Simulation summary

compound & space group & system & method & result & experiment \\
\hline
AlCHfTa & P$\bar{3}$m1, trigonal & P-3m1 order with 17% unlike pairs & PET-OMAD-S (machine-learned potential) & elastic constant C44 116.6 GPa; highest zone-centre vibration of the computed cell 658.3 cm⁻¹; energy relative to the P-3m1 order with 0% unlike pairs -9.003 meV/atom; Poisson's ratio (Hill average) 0.229; longitudinal speed of sound in a polycrystal 5.138 km/s; transverse speed of sound in a polycrystal 3.048 km/s & - \\
TiBiFe2O6 & R3 & - & MACE-MPA-0 (machine-learned potential) & elastic constant C44 20.99 GPa; Poisson's ratio (Hill average) 0.379; longitudinal speed of sound in a polycrystal 5.136 km/s; transverse speed of sound in a polycrystal 2.265 km/s; elastic Debye temperature 330.6 K & - \\
ordered In$_{0.2}$Ga$_{0.8}$Sb & I$\bar{4}$, tetragonal & - & MACE-MPA-0 (machine-learned potential) & elastic constant C44 33.78 GPa; Poisson's ratio (Hill average) 0.284; Vickers hardness (empirical estimate) 3.610 GPa; longitudinal speed of sound in a polycrystal 3.841 km/s; transverse speed of sound in a polycrystal 2.109 km/s; elastic Debye temperature 222.9 K & - \\
Sn2BiTaO6 & R-3 & - & SevenNet-0 (machine-learned potential) & elastic constant C44 43.81 GPa; Poisson's ratio (Hill average) 0.349; longitudinal speed of sound in a polycrystal 3.700 km/s; transverse speed of sound in a polycrystal 1.780 km/s; elastic Debye temperature 240.0 K & - \\
N$_5$Nb$_3$Ti$_2$ & R$\bar{3}$m, rhombohedral & - & MACE-MPA-0 (machine-learned potential) & elastic constant C44 180.6 GPa; Poisson's ratio (Hill average) 0.319; longitudinal speed of sound in a polycrystal 7.980 km/s; transverse speed of sound in a polycrystal 4.114 km/s; elastic Debye temperature 629.3 K & - \\
AgCuRu & P3m1, trigonal & - & PET-OMat-S (machine-learned potential) & elastic constant C44 44.82 GPa; Poisson's ratio (Hill average) 0.336; longitudinal speed of sound in a polycrystal 4.818 km/s; transverse speed of sound in a polycrystal 2.397 km/s; elastic Debye temperature 328.6 K & - \\
Al & Fm-3m & - & revPBE & elastic constant C44 30.11 GPa & C44 = 28.4 GPa (cubic, single crystal) \\
S$_8$Sn$_3$Ti & R$\bar{3}$m, rhombohedral & - & SevenNet-l3i5 (machine-learned potential) & elastic constant C44 18.76 GPa; Poisson's ratio (Hill average) 0.272; longitudinal speed of sound in a polycrystal 4.078 km/s; transverse speed of sound in a polycrystal 2.282 km/s; elastic Debye temperature 264.0 K & - \\
Co$_2$FeNi & P$\bar{6}$m2, hexagonal & - & PET-OMat-S (machine-learned potential) & elastic constant C44 69.48 GPa; Poisson's ratio (Hill average) 0.273; longitudinal speed of sound in a polycrystal 5.354 km/s; transverse speed of sound in a polycrystal 2.991 km/s; elastic Debye temperature 448.8 K & - \\
LiCuS & F-43m & - & r²SCAN+D3(BJ) & elastic constant C44 53.97 GPa & - \\
C$_2$CrHf & R$\bar{3}$m, rhombohedral & - & SevenNet-0 (machine-learned potential) & elastic constant C44 145.8 GPa; Poisson's ratio (Hill average) 0.258; longitudinal speed of sound in a polycrystal 5.782 km/s; transverse speed of sound in a polycrystal 3.301 km/s; elastic Debye temperature 499.7 K & - \\
ordered Hg$_{0.2}$Zn$_{0.8}$S & I$\bar{4}$m2, tetragonal & - & MACE-MPA-0 (machine-learned potential) & elastic constant C44 39.36 GPa; Poisson's ratio (Hill average) 0.320; longitudinal speed of sound in a polycrystal 4.595 km/s; transverse speed of sound in a polycrystal 2.366 km/s; elastic Debye temperature 283.9 K & - \\
Al$_3$Ga$_3$N$_5$P & P3m1, trigonal & - & PET-MAD-S 1.6 (machine-learned potential) & elastic constant C44 75.63 GPa; Poisson's ratio (Hill average) 0.280; Vickers hardness (empirical estimate) 12.80 GPa; longitudinal speed of sound in a polycrystal 7.898 km/s; transverse speed of sound in a polycrystal 4.364 km/s; elastic Debye temperature 629.6 K & - \\
IrNiRu$_2$ & P3m1, trigonal & - & PET-OMat-S (machine-learned potential) & elastic constant C44 98.70 GPa; Poisson's ratio (Hill average) 0.293; longitudinal speed of sound in a polycrystal 5.633 km/s; transverse speed of sound in a polycrystal 3.048 km/s; elastic Debye temperature 426.8 K & - \\
CoCu$_2$Ni & P4mm, tetragonal & - & SevenNet-l3i5 (machine-learned potential) & elastic constant C44 102.3 GPa; Poisson's ratio (Hill average) 0.341; longitudinal speed of sound in a polycrystal 5.724 km/s; transverse speed of sound in a polycrystal 2.813 km/s; elastic Debye temperature 418.9 K & - \\
AlBNSb & P-6m2 & - & PET-MAD-S 1.6+D3(BJ) (machine-learned potential) & elastic constant C44 11.55 GPa & - \\